First-principles data

compound & symmetry & system & theory & result \\
\hline
Li3PTeSe3 & No. 8 & - & GGA-PBEsol & lowest optical phonon at the zone centre (negative if imaginary) 35.83 cm⁻¹; mean electronic relative permittivity 6.275; long-wavelength refractive index (mean over directions) 2.505 \\
Ca2SnGeSe4 & P2/m & -2.25% biaxial strain in the (001) plane, other dimensions held & HSE06 & lowest optical phonon at the zone centre (negative if imaginary) 14.81 cm⁻¹ \\